DFT results

Compound	Space group	Method	Rubidium mean force constant ⟨F⟩ calculated with PBEsol [N/m]
RbSm2CuS4	Cmcm	PBEsol, harmonic	39